Simulation summary

* α-alumina (space group R-3c), Cu interstitial defect, N↑ − N↓ equivalent to 1 μB at q = 0 and 0 μB at q = -1, higher-lying local minimum at q = 0: DFT-r2SCAN (remark: one charge is never the lowest (negative U); such values missed their lab check) relaxation energy (charge 0, from the geometry of charge -1) 2.25 eV